CaMg2PBi [P3m1, no. 156], neutral bismuth monovacancy (VBi), 45-atom cell by HSE06 → calculated widest gap near the Fermi level 1.293 eV, calculated gap between filled and empty levels 0.000 eV
NiBiAsO5 [P-1, no. 2], substitutional silver impurity at the nickel site (AgNi), 1 in 4 by TASK → net spin moment of the cell 7 μB, largest spin moment on one atom 1.737 μB
(100) SrNiGe3 surface [I4mm, no. 107], 6.5 Å film by r2SCAN+rVV10 → work function 3.93 eV
rhombohedral LaCrO3, substitutional barium impurity at the lanthanum site (BaLa), 1 in 8 by PBEsol → substitution energy 1.99 eV